compound  space group  system  functional  result
Al2CuPt2MnTi2  #115  -  AM05  electronic DOS in a window of about ±0.4 eV centered on the Fermi energy 0.609 states/eV per atom
Al2Cu4Co  #166  Fe(Cu) defect (next to 12 Cu), 6.25% Fe doping  DFT (r2SCAN)  electronic DOS in a window of about ±0.4 eV centered on the Fermi energy 0.423 states/eV per atom; near-EF spin polarization -33.89 %; total magnetization of the cell 8.486 μB; maximum local spin moment 3.032 μB
Sn2Co  #140  Al(Co) defect, 1 of 8 replaced  SOGGA11  electronic DOS in a window of about ±0.4 eV centered on the Fermi energy 0.543 states/eV per atom
YPd6Ga4  P-6m2  neutral Y-on-Pd antisite (4-fold site), 33-atom cell  r2SCAN+SOC  electronic DOS in a window of about ±0.4 eV centered on the Fermi energy 0.380 states/eV per atom
TiRh3  Pm-3m  Mn substituting for Ti, 1 in 8  hybrid DFT (HSE06)  electronic DOS in a window of about ±0.4 eV centered on the Fermi energy 0.602 states/eV per atom; near-EF spin polarization 3.91 %; total magnetization of the cell 3.311 μB; maximum local spin moment 4.302 μB
Ti3Ir2Ge3  P-62m  Ga substituting for Ge, 1 in 9  DFT-LDA  electronic DOS in a window of about ±0.4 eV centered on the Fermi energy 0.640 states/eV per atom
AlB2  #191  O(B) defect, 6.25% O doping  vdW-DF-cx  electronic DOS in a window of about ±0.4 eV centered on the Fermi energy 0.137 states/eV per atom
Al2Ta5ZrC4  #164  Hf(Ta) defect (site 3 of 3), 1 of 20 replaced  DFT (r2SCAN)  electronic DOS in a window of about ±0.4 eV centered on the Fermi energy 0.259 states/eV per atom
Mo3W2Ta4  #164  Hf(Ta) defect (next to 7 Mo, 4 Ta and 3 W), 6.25% Hf doping  hybrid DFT (HSE06)  electronic DOS in a window of about ±0.4 eV centered on the Fermi energy 0.557 states/eV per atom
Sr2Au  I4/mcm  Cu substituting for Au, 1 in 8  BEEF-vdW  electronic DOS in a window of about ±0.4 eV centered on the Fermi energy 0.797 states/eV per atom
Cu5Ge  #65  Cu(Ge)× defect, calculated in a cell of 36 atoms  DFT (r2SCAN)  electronic DOS in a window of about ±0.4 eV centered on the Fermi energy 0.308 states/eV per atom
Ir4YSr  #216  Lu(Y) defect, 1 of 4 replaced  DFT (r2SCAN)  electronic DOS in a window of about ±0.4 eV centered on the Fermi energy 0.725 states/eV per atom